First-principles data

With r2SCAN+rVV10, we obtain for La-substituted wurtzite AlN (16.7% cation-site substitution) ((0001) film, equibiaxial strain +2%, one SQS realization, cell contents Al₄₀La₈N₄₈) (remark: not checked against measurements) an a-axis lattice parameter of 3.310 angstrom and a unit-cell edge c of 5.121 angstrom.